DFT (PBE) gives Ga$_{3}$P$_{2}$As (P3m1) a mean atomic volume of 22.2 A^3/atom. DFT (PBE) predicts that VMnNiGa (P-43m) has a mean atomic volume of 12.1 A^3/atom.